Calculated properties

formula; symmetry; functional; remark; result
calcium zinc oxysulfide; No. 186; r2SCAN; signs depend on the cell's orientation; "ionic contribution to the Pockels coefficient r33 1.86 pm/V; ionic contribution to the Pockels coefficient r13 0.50 pm/V; ionic contribution to the Pockels coefficient r51 0.27 pm/V"
MgCdSn2P4; I-4; r²SCAN and r²SCAN+rVV10; signs depend on the cell's orientation; "ionic contribution to the Pockels coefficient r63 0.49 pm/V; ionic contribution to the Pockels coefficient r41 0.41 pm/V; ionic contribution to the Pockels coefficient r13 0.00 pm/V; ionic contribution to the Pockels coefficient r51 0.01 pm/V"
SrZrGe2O7; C2; r2SCAN; signs depend on the cell's orientation; "ionic contribution to the Pockels coefficient r43 -2.22 pm/V; ionic contribution to the Pockels coefficient r32 -1.68 pm/V; ionic contribution to the Pockels coefficient r41 1.67 pm/V; ionic contribution to the Pockels coefficient r52 0.67 pm/V; ionic contribution to the Pockels coefficient r61 0.61 pm/V; ionic contribution to the Pockels coefficient r63 0.24 pm/V"
Zn2Sr2O2SeS; No. 156; r2SCAN; signs depend on the cell's orientation; "ionic contribution to the Pockels coefficient r33 -1.76 pm/V; ionic contribution to the Pockels coefficient r51 -0.28 pm/V; ionic contribution to the Pockels coefficient r13 -0.27 pm/V; ionic contribution to the Pockels coefficient r22 0.20 pm/V"
Ba2TeO5; C2; r2SCAN; signs depend on the cell's orientation; "ionic contribution to the Pockels coefficient r22 1.36 pm/V; ionic contribution to the Pockels coefficient r63 -0.52 pm/V; ionic contribution to the Pockels coefficient r52 -0.45 pm/V; ionic contribution to the Pockels coefficient r41 -0.28 pm/V; ionic contribution to the Pockels coefficient r32 -0.16 pm/V; ionic contribution to the Pockels coefficient r43 -0.15 pm/V"
Li4Ta3NbO12; R3; r2SCAN; signs depend on the cell's orientation; "ionic contribution to the Pockels coefficient r33 -23.4 pm/V; ionic contribution to the Pockels coefficient r51 -12.4 pm/V; ionic contribution to the Pockels coefficient r13 -7.72 pm/V; ionic contribution to the Pockels coefficient r22 3.27 pm/V; ionic contribution to the Pockels coefficient r11 0.27 pm/V; ionic contribution to the Pockels coefficient r41 0.02 pm/V"
InCu2BSe4; No. 82; r2SCAN; signs depend on the cell's orientation; "ionic contribution to the Pockels coefficient r51 0.01 pm/V; ionic contribution to the Pockels coefficient r13 -0.34 pm/V; ionic contribution to the Pockels coefficient r41 1.02 pm/V; ionic contribution to the Pockels coefficient r63 -0.09 pm/V"
yttrium silver chromium oxide YAgCr2O8; No. 82; r2SCAN; signs depend on the cell's orientation; "ionic contribution to the Pockels coefficient r51 0.43 pm/V; ionic contribution to the Pockels coefficient r13 -0.90 pm/V; ionic contribution to the Pockels coefficient r63 0.92 pm/V; ionic contribution to the Pockels coefficient r41 0.23 pm/V"
Ba12Cl5F19; No. 189; r2SCAN; signs depend on the cell's orientation; ionic contribution to the Pockels coefficient r11 0.23 pm/V
Be2PN3; No. 36; r2SCAN; signs depend on the cell's orientation; "ionic contribution to the Pockels coefficient r33 1.06 pm/V; ionic contribution to the Pockels coefficient r13 -0.27 pm/V; ionic contribution to the Pockels coefficient r51 -0.26 pm/V; ionic contribution to the Pockels coefficient r42 -0.23 pm/V; ionic contribution to the Pockels coefficient r23 -0.25 pm/V"
Zr2ON2; No. 1; r2SCAN; signs depend on the cell's orientation; "ionic contribution to the Pockels coefficient r22 1.85 pm/V; ionic contribution to the Pockels coefficient r11 1.61 pm/V; ionic contribution to the Pockels coefficient r32 -1.33 pm/V; ionic contribution to the Pockels coefficient r43 -1.22 pm/V; ionic contribution to the Pockels coefficient r31 -0.92 pm/V; ionic contribution to the Pockels coefficient r53 -0.72 pm/V"
sodium calcium aluminum phosphide Na3Ca3AlP4; No. 186; r2SCAN; signs depend on the cell's orientation; "ionic contribution to the Pockels coefficient r33 -0.43 pm/V; ionic contribution to the Pockels coefficient r13 1.02 pm/V; ionic contribution to the Pockels coefficient r51 0.84 pm/V"
Cu(C4H4N2)(SCN); No. 4; r²SCAN and r²SCAN+rVV10; signs depend on the cell's orientation; "ionic contribution to the Pockels coefficient r32 -1.48 pm/V; ionic contribution to the Pockels coefficient r22 0.33 pm/V; ionic contribution to the Pockels coefficient r43 0.06 pm/V; ionic contribution to the Pockels coefficient r12 -1.10 pm/V; ionic contribution to the Pockels coefficient r61 2.65 pm/V; ionic contribution to the Pockels coefficient r52 -0.58 pm/V"
Ga2Sr2SiO7; No. 4; r2SCAN; signs depend on the cell's orientation; "ionic contribution to the Pockels coefficient r63 0.50 pm/V; ionic contribution to the Pockels coefficient r52 0.47 pm/V; ionic contribution to the Pockels coefficient r32 -0.29 pm/V; ionic contribution to the Pockels coefficient r22 0.07 pm/V; ionic contribution to the Pockels coefficient r41 -0.09 pm/V; ionic contribution to the Pockels coefficient r61 0.00 pm/V"
bismuth triborate; No. 29; r2SCAN; signs depend on the cell's orientation; "ionic contribution to the Pockels coefficient r33 -8.12 pm/V; ionic contribution to the Pockels coefficient r13 -3.98 pm/V; ionic contribution to the Pockels coefficient r23 -3.32 pm/V; ionic contribution to the Pockels coefficient r51 -0.95 pm/V; ionic contribution to the Pockels coefficient r42 -0.67 pm/V"
Mg2InVO6; R3; r2SCAN; signs depend on the cell's orientation; "ionic contribution to the Pockels coefficient r33 13.4 pm/V; ionic contribution to the Pockels coefficient r13 6.18 pm/V; ionic contribution to the Pockels coefficient r51 4.93 pm/V; ionic contribution to the Pockels coefficient r41 -0.52 pm/V; ionic contribution to the Pockels coefficient r11 0.38 pm/V; ionic contribution to the Pockels coefficient r22 0.16 pm/V"